DFT results

r2SCAN predicts that SrAl2Si2 (P-3m1) (remark: may be too low, without LO-TO splitting) has a largest phonon frequency in the Brillouin zone of 388 cm⁻¹.
r2SCAN+rVV10 predicts that hexagonal ScHBrCl (P6₃mc, #186) (at 300 K) has a frequency below which phonons contribute 50% of κL of 73 cm⁻¹ and a frequency below which phonons contribute 90% of κL of 143 cm⁻¹.
r2SCAN predicts that orthorhombic CoPS (cobalt phosphosulphide) (Pbca, #61) (at 300 K) has a lattice contribution to the thermal conductivity along a within one grain of size 100 nm of 22 W/(m K), a grain-interior phonon thermal conductivity parallel to b at 100 nm grain size of 23 W/(m K) and a grain-interior phonon thermal conductivity parallel to c at 100 nm grain size of 18 W/(m K).
HSE06 + SOC predicts that electrons as charge carriers in trigonal TlPt₂Se₃ (P-3m1, #164) has a maximum PF/τ at 300 K of 28 ×10¹⁰ W/(m K² s), a maximum PF/τ at 600 K of 63 ×10¹⁰ W/(m K² s) and a maximum PF/τ at 900 K of 84 ×10¹⁰ W/(m K² s).
r2SCAN gives tetragonal UFe₄Al₈ (I4/mmm, #139) a mean onsite force constant of the uranium atoms of 161 N/m, a mean onsite force constant of the iron atoms of 163 N/m and a mean onsite force constant of the aluminum atoms of 129 N/m.
r2SCAN + SOC gives LaBi3S6 (P21/m) (remark: The undoped crystal's own electrons and holes change the coefficient by 10 μV/K or more up to 10¹⁸ per cm³ at 900 K, and the second set's often at heavier doping and lower temperature too. Those values hang on the gap, and on giving electrons and holes the same relaxation time. r2SCAN usually makes a gap too narrow. HSE06 gives these bands a gap of 1.32 eV) a S_undoped(600 K) with DOS scattering of -523 μV K⁻¹ and a S_undoped(900 K) with DOS scattering of -379 μV K⁻¹.
HSE06 + SOC predicts that monoclinic AgAs₂ (P2₁/c, #14) has a thermopower S (undoped, best-conducting direction, 600 K) of -210 μV K⁻¹, a thermopower S (undoped, best-conducting direction, 900 K) of -195 μV K⁻¹, an intrinsic Seebeck coefficient along the second most conductive axis at 600 K of -41 μV K⁻¹, an intrinsic Seebeck coefficient along the second most conductive axis at 900 K of 24 μV K⁻¹, an intrinsic thermopower along the third most conductive direction at 600 K of -451 μV K⁻¹ and an intrinsic thermopower along the third most conductive direction at 900 K of -238 μV K⁻¹.
r2SCAN+rVV10 gives orthorhombic silicon monophosphide (Cmc2₁, #36) (at 300 K) a phonon frequency at 50% of cumulative κ_lat (grain size 100 nm) of 113 cm⁻¹ and a phonon frequency at 90% of cumulative κ_lat (grain size 100 nm) of 206 cm⁻¹.